DFT results

crystal  system  theory  remark  harmonic wavenumber [cm⁻¹]
α-cristobalite SiO$_{2}$(101) with a single-silanol density of 4.9 nm⁻²  band of the O-H stretch of hydrogen-bonded OH bonded to Si (one mode per cell) at the reacting site after the step O-Ru(C5H5)* + H2O + H2O → O-Ru(OH)* + CpH + H2O (earlier: RuCp2 binds at O-H and loses Cp as CpH), 1.6 nm² per periodic cell  GGA-PBEsol  such values missed their lab check in r2SCAN+rVV10; the product may have lower forms  2898